At the r2SCAN+rVV10 level, ZrCl4 adsorbed on Si(111) with monolayer CH3 termination of the top Si atoms (coverage 0.87 per nm², intact) shows a closest nonbonded contact between adsorbate Zr and surface C of 3.78 Å and a maximum change in Zr–Cl bond length upon adsorption of 0.005 Å.